thermal ALD of Ru on Ru(0001) from Ru(CH2CHCH2)2(cod), then O2, then CH3OH, doses: 10 Pa for 2 s then 100 Pa for 10 s then 100 Pa for 10 s, with 5 s purges, cod: 1,5-cyclooctadiene / a mean-field microkinetic model on rev-vdW-DF2 (worse than guessing on published processes) (remark: this model missed its lab check; the model has no sink for the precursor's carbon, so any that stays limits growth; no growth of Ru, with solid RuO2 favoured; that may be false, as this functional puts deposition too far uphill) / net per-cycle Ru growth at 100 °C 0.00 atoms/nm²